first intermediate in the aqueous cleavage of the Si-C bond of SiF3-CH2OH (a cluster model of a low-k film, as made or after a plasma) by F⁻, 3 further explicit waters, etchant at 1 mol/L, associative path; at this point: adduct / ωB97M-V/SMD//B3LYP-D4 / WBI(Si–C_leaving): 0.75 / IAO-derived charge of the silicon center: 1.94 e / charge of the departing C atom in the intrinsic atomic orbital basis: -0.49 e
NbN (space group P-6m2), Cl bound to the N vacancy, 6 Nb and 8 N around Cl, counting N vacancy formation relative to pure N, Cl supplied by HCl with loss of H2 / DFT-r2SCAN (remark: not checked against measurements) / E_sol (no ZPE): 5.37 eV / zero-point-corrected energy of solution ΔE_sol: 5.40 eV
amorphous InGaZnO4 with 6.9 OH per nm², band of the Ga-O stretch of OH bonded to Ga (the lower in wavenumber of 2 such; one mode per cell) at the reacting site after the step O-ZrCl3* + H2O → O-ZrCl2(OH)* + HCl (earlier: ZrCl4 binds at O-H and loses Cl as HCl), 1.2 nm² cell / r2SCAN+rVV10 (remark: such values missed their lab check in r2SCAN+rVV10; one small patch, and a learned potential made the glass; other bonds also changed, which the equation doesn't show; the product may have lower forms) / harmonic frequency ω: 636 cm^-1 / harmonic band position after H → D exchange: 642 cm^-1
a-InZnO (In:Zn = 5:1), H on metal at an O vacancy holding two H (charge +2) / DFT-r2SCAN (remark: such values missed their lab check, which had only other elements; a learned potential made the glass; some sites include a lasting rearrangement of the glass) / magnitude of the ²H NQCC C_Q, 7-site average: 0.052 MHz / min abs(C_Q) for ²H over 7 sites: 0.041 MHz / highest absolute value of C_Q(²H) across 7 sites: 0.067 MHz / SD (1σ) of abs(C_Q) for ²H over 7 sites: 0.009 MHz / mean ²H abs(C_Q), 3 sites bonded to 2 In: 0.055 MHz / average absolute quadrupolar coupling constant C_Q of H-2, 3 sites bonded to 1 In and 1 Zn: 0.051 MHz
the aqueous reaction HF + Hf(OH)3(OHfF2(OH)) → HfF3(OH) + Hf(OH)4, undissociated molecules at 1 mol/L in pure water, no explicit solvent / LC-ωPBE-D3(BJ)/SMD//B3LYP-D4 (remark: checked against only a few measurements; the continuum hydrates HF too weakly) / ΔrG(25 °C): -45.9 kJ mol⁻¹
Al in place of Zr paired with a vacancy of O at the 180° domain wall on (010) in polar orthorhombic (Pca21) ZrO2, with the tetragonal pattern kept and the polar layers in register, charge +1, defect at (0, 0, 0) and (0.25, -0.25, -0.25) of the non-polar parent's cell, 3-fold O site, one defect per 54 Å² of wall / r2SCAN+rVV10 (remark: not checked against measurements; the wall slides freely from some places; uncorrected for its images' field, which can attract the wall) / energy of attraction between the defect and the domain wall (negative if they repel): 0.250 eV
H-covered Ge(111) with one H adsorbed on each first-layer Ge atom, recoil ejection of H from the surface, topmost H, bonded to 1 surface Ge atom, initial velocity along the outward normal, 1.25 nm² supercell, T = 0 K / r2SCAN molecular dynamics (remark: not checked against measurements) / estimated outward kinetic energy of the ejected H atom after a recoil of 3.255 eV: 0.08 eV / estimated outward kinetic energy of the ejected H atom after a recoil of 4.724 eV: 1.56 eV
Mo5Si3 (space group I4/mcm), W5Si3-type crystal, [001] shear loading on (010), cell otherwise free to relax / RPBE (remark: the same calculation in r2SCAN missed its lab check) / theoretical shear strength at the first true-stress peak: 15.5 GPa
BCl3 on AlN(10-10) with OH on all top Al sites and H on all top N sites, one per site, associative (non-dissociative) adsorption at 1.08 nm⁻² / r2SCAN+rVV10 (remark: the surface is metastable, as it has a lower form; a bond of the surface opens) / shortest B-O bond length between adsorbate and surface: 1.37 angstrom / O-H(surf)···Cl hydrogen bond length (shortest, H···Cl): 1.96 angstrom / maximum change in B–Cl bond length upon adsorption: 0.182 angstrom
H* elimination from adsorbed Ni(iPr-amd)2 to give Ni(CH3CH(CH3)NC(CH3)NC(CH3)CH3)(iPr-amd)* on Al/Ni-terminated NiAl(110) precovered with 3.0 C2H5/nm², 1.64 nm² cell, iPr-amd: N,N'-diisopropylacetamidinate / harmonic transition-state theory on RPBE//rev-vdW-DF2 (remark: may be too fast, as any rise to the separated fragments isn't counted; the reactant is unbound in this method, so this means little) / log10 of the forward rate constant in s⁻¹ at 200 °C: 13.0 / log10 of the forward rate constant in s⁻¹ at 300 °C: 13.1 / log10 of the forward rate constant in s⁻¹ at 400 °C: 13.1
pristine In0.5Ga0.5As(110), recoil ejection of In from the surface, momentum imparted along the outward normal to In lying 0.71 Å below the uppermost atom and held to the surface by 3 In-As bonds, 1.46 nm² surface cell at 0 K / HSE06 on r2SCAN geometries (remark: not checked against measurements) / neutral In removal energy at frozen geometry: 5.30 eV
MoP (space group P-6m2), Be on P's site, rich limits set by the pure elements or spontaneous vacancies, ignoring other compounds / DFT-r2SCAN (remark: not checked against measurements) / dissolution energy of Be from bulk Be (Mo-rich): 0.26 eV / dissolution energy of Be from bulk Be (P-rich): 1.68 eV
a bilayer of GaSe-type Ga2SSe (S-Ga-Ga-Se from the bottom) in AbbA CaaC stacking, sites lettered from the bottom, anions in capitals / r2SCAN+rVV10 / distance from the top atomic plane of the lower layer to the bottom atomic plane of the upper layer: 3.270 angstrom / rigid-layer shear mode frequency: 13.7 cm^-1 / interlayer breathing mode of rigid layers: 26.4 cm^-1
GaN, Ag dopant on a Ga site (Ag_Ga), charge 0, spin 1, about Cs symmetry, nucleus: Ga with 4 N at 1.92 to 1.96 Å, 3.86 Å from the atom with the most spin, mean of 2 alike / DD-PBE0 on HSE06 geometries (remark: the isotropic part lacks core polarization) / isotropic hf interaction constant a of ⁶⁹Ga: -11.1 MHz / dipolar hyperfine coupling T(⁶⁹Ga) (A∥ = A_iso + 2T): 1.33 MHz
amorphous In-Ga-Zn oxide (In:Ga:Zn = 3:2:1), O atom (bonded to 1 In and 2 Ga; 2.39 Å from the defect) at an O vacancy (charge +2; the missing O was bonded to 1 In and 2 Ga; nearest metals Ga at 1.7 Å, In at 2.3 Å, Ga at 2.9 Å, Ga at 3.0 Å and In at 3.5 Å) / DFT-r2SCAN (remark: such values missed their lab check; a learned potential made the glass) / oxygen-17 quadrupolar coupling C_Q: 4.95 MHz / electric field gradient asymmetry parameter: 0.53
WBr on Si-terminated tetragonal WSi2(112) at an initial Si adatom coverage of 14.5 × 10¹⁴ cm⁻², supercell area of 1.24 nm² / rev-vdW-DF2 (remark: this method missed its lab check on clean surfaces; the surface itself rearranges; the layer rearranges into a lower form than its reference; the search may have missed a lower arrangement of the layer) / formation energy w.r.t. W(s) + HBr(g) + H2(g): -0.84 eV / coverage-induced change in adsorption energy from the clean surface (positive if weaker): 0.30 eV
zinc blende Ge0.5Si0.5, O dopant on a Ge site (O_Ge), ordered model, defect charge -1, 1 unpaired electron, O moved off site as if an interstitial adjacent to a vacancy, carriers not scattering phonons / HSE06 (partly with r2SCAN force constants) + T-matrix and Boltzmann transport (remark: the same calculation in r2SCAN missed its lab check on dopants that give free carriers; leaves out scattering by the defect's spin or reorientation; rough, as it's largely extrapolated to long waves; from a small supercell, whose images affect the defect strongly; the real, disordered material conducts heat much less well) / phononic thermal conductivity at 300 K with 1 × 10²¹ defects per cubic centimetre: 11.1 W/(m K)
Ir(cod)(Cp)* → Ir(cyclo[CCH2CH2CHCHCH2CH2CH])(Cp)* + H* on Ir(100), cod: 1,5-cyclooctadiene / harmonic transition-state theory on optB88-vdW//rev-vdW-DF2 (remark: the same calculation in rev-vdW-DF2 missed its lab check on barriers; an adsorbate's ring lies on the surface, and has nearly left its metal) / log₁₀(k_−1/s⁻¹), reverse step, per site with θ = 1 for each reacting adsorbate, T = 300 °C: -19.5
a-InGaO (In:Ga = 3:1), O atom (neighbours In at 2.13 Å (which has 6 O), In at 2.17 Å (5 O), In at 2.19 Å (5 O), In at 2.27 Å (6 O); 3.29 Å from the defect) at an O vacancy with one H 3.2 Å away (charge 0; as H on metal; the missing O was bonded to 4 In; the metals nearest to the vacant site are In at 1.9 Å, In at 2.0 Å, In at 2.4 Å, In at 3.8 Å and In at 3.8 Å) / HSE06 on r2SCAN geometries (remark: a learned potential made the glass; it may ionize in a larger cell; this form is never the stable one in HSE06) / atomic s spin population ρs in the PAW sphere: 0.006 electrons / p spin population ρp inside the atom's PAW sphere: 0.036 electrons
the reaction Si3H8* → SiH3SiH2SiH2* + H* on Si-terminated tetragonal MoSi2(112) precovered with 5.6 I per nm², 1.24 nm² cell / harmonic transition-state theory on optB88-vdW//rev-vdW-DF2 (remark: the same calculation in rev-vdW-DF2 missed its lab check on clean surfaces' barriers; the barrier may be far too high, as the path may not begin at the reactant's lowest pose; the surface itself rearranges; the layer rearranges into a higher form than its reference, and a lower one may exist; the search may have missed a lower arrangement of the layer) / log₁₀ of the reaction probability per gas-surface collision at 300 °C, without blocking by the layer: -10.4
amorphous Ga-Zn oxide (Ga:Zn = 2:1), O atom (bonded to 3 Ga at 1.87 to 2.15 Å), defect-free, quenched sample 5 / LAK on r2SCAN geometries (remark: such values missed their lab check; a learned potential made the glass) / oxygen-17 quadrupolar coupling C_Q: 4.17 MHz
Mo (space group Im-3m), cleavage along a (100) plane doped with Cd at Mo sites, Γ_Cd = 2.52 nm⁻² (1 per 4 primitive 2D cells), cell charge q = 0, cleaved between atomic planes spaced by 1.58 Å / r2SCAN+rVV10 on r2SCAN geometries (remark: not checked against measurements; r2SCAN probably overstates the clean faces' magnetism) / relaxed W_sep (total for the two surfaces): 6.25 J m-2
clean InN(10-10), reaction AlCl3(g) → AlCl2* + Cl* (dissociative adsorption; AlCl2 goes to the N atom and Cl to the In atom) at two bonded surface atoms (bare In and bare N), 1.61 nm² cell / transition-state theory on RPBE//r2SCAN+rVV10 (remark: r2SCAN+rVV10 missed its lab check on barriers; the saddle may be that of another motion) / log10 of the surface reaction rate constant in s⁻¹, starting from the adsorbed state, at 400 °C: 9.4 / log10 of the surface reaction rate constant in s⁻¹, starting from the adsorbed state, at 550 °C: 10.0 / log10 of the surface reaction rate constant in s⁻¹, starting from the adsorbed state, at 700 °C: 10.4
solid Fe(C18H26Si) (C18H26Si has SMILES CC1(C)C=C[C-]([Si](C)(C)[C-]2C=CC(C)(C)C=C2)C=C1), molecular solid crystallizing in P21/c, primitive cell containing 4 formula units / rev-vdW-DF2 / density: 1.311 g/cm3 / cell edge length parallel to the unique axis: 8.227 angstrom